Simulation summary

crystal  case  method  remark  defect-induced increase in the s-electron population of the atom's sphere
reduced-density amorphous InGaZnO4 (ρ = 5.53 g cm⁻³)  In atom (with a share of the trapped electrons; neighbours O at 2.07, 2.19 and 2.23 Å; nearest metal In at 2.93 Å; 2.23 Å from the defect) at an O vacancy holding one H (charge -1; as H on metal; the missing O was bonded to 3 In and 1 Ga; nearest metals Ga at 2.0 Å, In at 2.2 Å, In at 2.3 Å, In at 2.7 Å and In at 3.0 Å)  r2SCAN  a learned potential made the glass; metals trap two of the electrons, and in HSE06 such forms are almost never as stable as charge +1  0.17